Calculated properties

PbBi6Te10 (space group No. 166)
functional: r²SCAN+rVV10
electron effective mass: 0.24 m0

C12H13CuNO3 (space group No. 2)
functional: r²SCAN+rVV10 shifted to the HSE06 gap
threshold energy for direct absorption of 1 per micrometer: 2.99 eV
calculated E_onset − Eg: 0.00 eV
threshold energy for direct absorption of 10 per micrometer: 3.38 eV
absorption coefficient at 589 nm from direct transitions: 0.00 per μm
theoretical maximum power conversion efficiency of a 0.5 μm thick solar cell from direct absorption: 3.2 %

RbTl3Br6 (space group P21/c)
functional: r²SCAN+rVV10
per-atom electron population of the occupied Rb(4p) states: 6.0
occupied Rb 4p band center relative to the valence band maximum: -9.54 eV
per-atom electron population of the occupied Tl(6s) states: 1.7
occupied Tl 6s band center relative to the valence band maximum: -3.83 eV
per-atom electron population of the occupied Tl(6p) states: 1.0
per-atom electron population of the occupied Br(4p) states: 5.4

C21H14BrFO2S (space group No. 2)
functional: r²SCAN+rVV10
VB1–VB2 splitting: 0.23 eV

Hf2Ni2Pd (space group No. 127)
functional: r2SCAN
reflection dip wavelength λ_dip: 410 nm
dip reflectance: 44 %

CuRhS2 (space group No. 166)
functional: HSE06
calculated Eg^dir: 2.23 eV
calculated Eg^SOC: 1.65 eV

Li2Sc(HPO4)(PO4) (space group No. 4)
functional: r2SCAN
per-atom electron population of the occupied O(2p) states: 5.1
occupied O 2p band center relative to the valence band maximum: -2.58 eV

CsAu2AsS4 (space group No. 23)
functional: HSE06
calculated Eg: 2.23 eV

TlAuUS3 (space group No. 63)
functional: r²SCAN+rVV10
electron effective mass: 3.60 m0

NaRe2O2F6 (space group No. 12)
functional: r2SCAN
DOS(EF) (with SOC): 0.23 per eV per atom

Rb2YAcS4 (space group No. 10)
functional: r²SCAN+rVV10
volume per atom: 29.8 A^3/atom

YTi4Co5 (space group No. 123)
functional: r2SCAN
density of states at the Fermi level: 0.51 per eV per atom